Calculated properties

| Formula | Symmetry | Case | Theory | Result |
|---|---|---|---|---|
| orthorhombic CuGePS | Pca21, No. 29 | - | r2SCAN | ρ_calc 4.42 g cm⁻³; signed distance to the hull of all other phases (positive above) 6 meV per atom; cohesive energy 3.82 eV per atom |
| umangite (Cu3Se2) | - | (101)-oriented surface | r2SCAN | specific surface energy 0.43 J/m² |
| monoclinic NaCu2VO4 | C2/c, No. 15 | - | r2SCAN | V/N 13.0 Å^3/atom |
| trigonal CsScS2 | P3121, No. 152 | - | r2SCAN | V/N 35.0 Å^3/atom |
| hexagonal Ru3Sb (10-10) | P63/mmc, No. 194 | slab: large | RPBE | *CO adsorption energy ΔE from RPBE -1.47 eV |
| monoclinic BeSi4O9 | C2, No. 5 | - | HSE06 | V/N 12.1 Å^3/atom |
| tetragonal Ru2ZrAl | P4/mmm, No. 123 | - | r2SCAN | computed E_gap 0.00 eV |
| In4ZrSe6 | P-3m1 | - | r2SCAN+rVV10 | computed E_gap 0.62 eV |